We ran r2SCAN+SOC on Fe7AlN2 (P4/mmm) and found that its electronic density of states near the Fermi level (within about 0.2 eV) is 0.582 states/eV per atom, its largest local magnetic moment (spin contribution) is 3.060 μB and its maximum magnitude of the site-projected orbital moment is 0.073 μB.
We ran AM05 on rhombohedral PtNi₂In₄ (R3̄m, no. 166) (ε_[0001] = +3%, uniaxial) and found that its electronic density of states near the Fermi level (within about 0.2 eV) is 0.533 states/eV per atom.
When hexagonal Mn₄AlC₂As (P6̄m2, no. 187) (non-spin-polarized) is calculated with r2SCAN meta-GGA, the electronic density of states near the Fermi level (within about 0.2 eV) is 0.870 states/eV per atom and the E − E_FM (FM-initialized reference) is 561.9 meV per Mn atom.
We ran OFR2 on tetragonal HfCuGeSi (P4/nmm, no. 129) and found that its electronic density of states near the Fermi level (within about 0.2 eV) is 0.394 states/eV per atom.
We ran r2SCAN-L on cubic AuGeSb (F4̄3m, no. 216) (ε_[110] = +3%, uniaxial) and found that its electronic density of states near the Fermi level (within about 0.2 eV) is 0.287 states/eV per atom, its average electron speed at the Fermi level is 7.164 10⁵ m/s, its elastic strain energy is 1.894 meV per atom and its uniaxial stress σ (positive in tension) is 0.889 GPa.
We ran DFT (PBEsol) on cubic ScIr₂Cd (Fm3̄m, no. 225) (lattice parameters set to ScIr₂In values) and found that its electronic density of states near the Fermi level (within about 0.2 eV) is 0.532 states/eV per atom and its average electron speed at the Fermi level is 5.959 10⁵ m/s.
When tetragonal CoPt₆Sn (P4/mmm, no. 123) is calculated with PBEsol+SOC, the electronic density of states near the Fermi level (within about 0.2 eV) is 1.062 states/eV per atom, the largest local magnetic moment (spin contribution) is 2.118 μB and the maximum magnitude of the site-projected orbital moment is 0.059 μB.
When tetragonal CeCoNiSb₂ (P4/nmm, no. 129) (lattice parameters set to CeCoNiAs₂ values) is calculated with DFT (PBEsol) (remark: doubtful), the electronic density of states near the Fermi level (within about 0.2 eV) is 0.716 states/eV per atom.
We ran r2SCAN meta-GGA on tetragonal Hf₄MoCN₄ (I4mm, no. 107) and found that its electronic density of states near the Fermi level (within about 0.2 eV) is 0.388 states/eV per atom.
When orthorhombic TiCuPt₃Al (Amm2, no. 38) is calculated with r2SCAN meta-GGA, the electronic density of states near the Fermi level (within about 0.2 eV) is 0.557 states/eV per atom.
When MgY2Ni4Si3 (P-4m2) (+1.5% biaxial strain in the (110) plane) is calculated with HSE12, the electronic density of states near the Fermi level (within about 0.2 eV) is 0.335 states/eV per atom.
When triclinic ordered Ge₁.₅Si₀.₅C (P1, no. 1) (external pressure of 5 GPa) is calculated with DFT (PBEsol), the electronic density of states near the Fermi level (within about 0.2 eV) is 0.127 states/eV per atom.